Computed values

Task: estimate the r2SCAN result for rhombohedral Pb4MgSe3Te2 (R3m).
Answer: conduction-band effective mass 0.23 m₀

Q: What does GLLB-SC give for rhombohedral BiAlO3 (R3m) (+0.5% (0001) biaxial strain)?
A: The calculated minimum direct band gap is 5.113 eV.

Q: What does LDA give for monoclinic Hg4SSe3 (Cm)?
A: The cell volume per atom is 27.3 A^3/atom.

Task: estimate the LDA result for ZrTiN2 (P4/mmm) (-1.5% uniaxial strain along [001], other dimensions held).
Answer: DOS near EF (about ±0.2 eV) 0.388 states/eV per atom and avg. Fermi velocity vF 7.790 10⁵ m/s

Task: estimate the PET-MAD-S 1.6 (machine-learned potential) result for LiBr (Fm-3m) (on the lattice of LiCl).
Answer: bulk modulus B0 63 GPa
When unstrained LiBr (NaCl structure, Fm-3m) is measured, the bulk modulus is 23.8 GPa (298 K, adiabatic).

Task: estimate the r2SCAN+SOC result for monoclinic TaNbC2 (C2/m) (ordered, space group C2/m) (remark: doubtful: it includes the strain energy of another functional's geometry).
Answer: formation enthalpy -0.71 eV per atom

Q: What does PBE give for monoclinic AgCrHfS4 (P2/m)?
A: The max. atomic spin moment ms is 3.118 Bohr magnetons.

Q: What does LDA give for rock salt ScS (Fm-3m) (remark: without LO-TO splitting)?
A: The highest-frequency Γ mode without LO–TO splitting is 336 cm⁻¹.

Task: estimate the PET-OMat-S (machine-learned potential) result for h-TiAl2 (under uniaxial strain of -1.2% in the [100] direction) (remark: without LO-TO splitting).
Answer: highest-frequency Γ mode without LO–TO splitting 350 cm⁻¹

Q: What does PBE+U give for orthorhombic Rb4MnFe3F12 (Cmmm)?
A: The max. atomic spin moment ms is 4.690 Bohr magnetons.

Task: estimate the PBE result for cubic In (Pm-3m) (under 1 GPa).
Answer: lattice parameter a 3.057 angstrom, calculated density 6.671 g cm⁻³, ⟨dNN⟩ 3.057 angstrom and average In-site bond length (6 nearest neighbors) 3.057 angstrom
Experimentally, In (face-centred tetragonal, I4/mmm) at ambient pressure has a density of 7.31 g/cm³ (293 K).

Task: estimate the PET-MAD-S 1.6 (machine-learned potential) result for Re2Ag (Cmmm) (remark: doubtful: it relaxed to a cell whose proportions differ from the given one's by over 8%; without LO-TO splitting).
Answer: highest-frequency Γ mode without LO–TO splitting 217 cm⁻¹